CH3NCCH2 adsorbed on Al/Sc-terminated Al3Sc(111) was studied in rev-vdW-DF2, where its shortest C-Sc distance (adsorbate C, surface Sc) equals 2.30 Å, its shortest C-Al distance (adsorbate C, surface Al) equals 2.04 Å, its shortest N-Al distance (adsorbate N, surface Al) equals 1.93 Å, its shortest N-Sc distance (adsorbate N, surface Sc) equals 2.37 Å, its longest C-H bond length in the adsorbate equals 1.10 Å and its C-C bond length of the adsorbed species equals 1.38 Å.

Within r2SCAN+rVV10, Pt_Pd in free-standing monolayer penta-PdSe2 (remark: a lower bound, as the guest's own compounds aren't counted; not checked against measurements) is found to have a formation energy of the neutral defect under Se-rich conditions, with μ_Pt referenced to fcc Pt of -0.54 eV and a formation energy of the neutral defect under Pd-rich conditions, with μ_Pt referenced to fcc Pt of -0.03 eV.

Within RPBE on r2SCAN geometries, Cu_{N} in divanadium nitride in P-31m, no. 162 (the lowest of the inequivalent sites, rich limits set by the pure elements or spontaneous vacancies, ignoring other compounds) (remark: not checked against measurements) is found to have a solution energy of Cu under V-rich conditions, relative to bulk Cu of 3.54 eV and a solution energy of Cu under N-rich conditions, relative to bulk Cu of 6.08 eV.

a pair of neutral Zn and W atoms in vacuum (lowest electronic state found, relative to the separate atoms) was studied in scalar-relativistic PBE0 (remark: not checked against measurements; lacks spin-orbit coupling, which matters here), where its interaction energy ΔE_int at 1.6 Å equals 12.60 eV, its interaction energy ΔE_int at 1.8 Å equals 5.343 eV, its interaction energy ΔE_int at 2 Å equals 1.849 eV, its interaction energy ΔE_int at 2.2 Å equals 0.257 eV and its interaction energy ΔE_int at 2.4 Å equals -0.391 eV.

Within HSE06 (relaxed in HSE06), interstitial O2 in a-InGaZnO with In:Ga:Zn = 1:2:1 (at a site beside a void where it rests at charge 0 as a triplet O2 molecule, with O bonded to no metal, and O bonded to Zn at 2.46 Å) (remark: a learned potential made the glass; not checked against measurements, and a related check on crystals missed; one site in one model) is found to have a trap depth Ec − Et (0/2−) of 0.61 eV, a trap depth Ec − Et (0/1−) of 0.59 eV and a trap depth Ec − Et (1−/2−) of 0.63 eV.

near-interfacial interstitial H in a stack of nitrided SiO2 on the polar faces of 4H-SiC (3.5 Å into the amorphous SiO2 from interface 1, the Si face, (0001), of 4H-SiC against nitrided SiO2, bonded to 1 O at charge +1, bonded to 1 Si at charge -1) was studied in HSE06 (remark: one site in one model; a metastable level; its depth differs with its charge; this method missed its lab check; includes rebonding), where its configuration-coordinate difference ΔQ between the +1 and 0 charge states equals 3.2 amu^½ Å.

cyclo[CCCHCHCH](ads) → CCHCHCHC(ads) on Ru(10-11) was studied in optB88-vdW//rev-vdW-DF2 (remark: not checked against measurements), where its surface reaction energy ΔE, each adsorbate in its own cell equals -0.91 eV.

SiH2 on (2×1) Si0.5Ge0.5(100) with the dimer dangling bonds saturated by hydrogen, one H per dimer atom (coverage 0.82 per nm², reacted: its Si on 1 Ge and 1 Si, inserted into a surface bond, and in the surface 1 Ge-Si bond opened) was studied in HSE06-D3//r2SCAN+rVV10 (remark: not checked against measurements; one random arrangement of the alloy), where its reactive adsorption energy from the gas (negative if exothermic) equals -3.32 eV.

Within ωB97M-V/SMD//B3LYP-D4 with 12 explicit outer waters plus a DLPNO-CCSD(T) correction found without them, C3H3N2⁻ binding to [Au(H2O)4]³⁺ in water (giving [Au(C3H4N2)(OH)(H2O)2]²⁺ + H2O) (ligand, in any protonation state: pyrazole) (remark: the same calculation in ωB97M-V/SMD missed its lab check; the method's mean absolute error on like measurements is 2.3 log units) is found to have a log K for binding at 25 °C of 29.7.

Within r2SCAN+rVV10, HfO2 (Pca2₁) ((111) film at 0% biaxial strain, uniform polarization reversal with oxygen crossing the cation planes, through Pbcm) (remark: this method missed its lab check; real films switch at far lower fields) is found to have an ideal coercive field from the steepest point of the switching energy profile, forward of 17.7 MV/cm and an intrinsic coercive field from max. dE/dP along the path, backward switching of 17.7 MV/cm.

Within rev-vdW-DF2, solid Zn(C11H22N2OPS)2 (C11H22N2OPS has SMILES CC(C)P([S-])(=NC(=O)N1CCCC1)C(C)C) (molecular crystal, space group P-1, 2 formula units per primitive cell) (remark: this method missed its lab check on differences between like compounds; melting and decomposition are ignored; this method overstates metal-organics' vapor pressures, on average over tenfold; a very soft mode may overstate the entropy and pressure; this functional's sublimation energies depend on the pseudopotentials) is found to have a log10 VP (Pa, 25 °C) of -13.3, a log10 VP (Pa, 200 °C) of -0.3, a log10 VP (Pa, 250 °C) of 1.8, a log10 VP (Pa, 300 °C) of 3.5 and a temperature at which the vapour pressure of the solid reaches 1 Torr of 533 K.

The reaction OH* + BuSH → SBu* + H2O (BuSH = butanethiol) on (3 OH + 1 H2O) per 4 top Ga atoms on GaN(0001) (1.05 nm² cell) was studied in r2SCAN+rVV10 (remark: this method missed its lab check on barriers; a lower path may exist; other bonds change too; the polar slab has an unscreened field; the slab has a lower form), where its activation barrier from the adsorbed state equals 1.09 eV and its ETS relative to the separated reactants equals 0.44 eV.

Within ωB97X-D3(BJ), the association complex formed by RhCl(CO)2 and AlH(CH3)2 in the gas phase before they exchange ligands to yield RhH(CO)2 and Al(CH3)2Cl (singlet) is found to have an entropy change from the isolated reactants at 298 K and 1 bar of -188.9 J/(mol K), a r(Rh–Al) for the extra bond linking the two reactants of 2.61 Å, a MBO of the extra Rh–Al bond between the two reactants of 0.26, a r(Rh–C) for the extra bond linking the two reactants of 2.20 Å, a MBO of the extra Rh–C bond between the two reactants of 0.53 and a sum of Hirshfeld atomic charges Σq over the fragment from reactant 1 of 0.10 e.

the YCl2 + SiH3 dissociation channel of the isolated Y(SiH3)Cl2 molecule was studied in PBE0-D3(BJ)//ωB97X-D3(BJ) (remark: not checked against measurements), where its energy required to break the bond at T = 0 K equals 2.39 eV.

Si on In's site in free-standing monolayer InSe was studied in HSE06 (remark: a carrier spreads over the cell; such sites, shapes and spins missed their lab check), where its spin magnetic moment per supercell, charge state 0 equals 1 μB, its dNN(Si–Se), q = 0 equals 2.33 Å and its Bader partial charge on the Si atom, cell charge 0 equals 1.39 e.

an unsupported (110) slab of rutile TiO2 (space group P42/mnm) containing 4 cation layers (2×1 cell, with 1 H2O taken up on each face per 38 Å² cell) was studied in one-shot HSE06 on r2SCAN+rVV10 orbitals and geometries (remark: not checked against measurements; sensitive to the arrangement of H), where its ionisation potential shift relative to the clean slab (measured from the bulk valence band maximum, averaged over the two faces) equals -1.12 eV.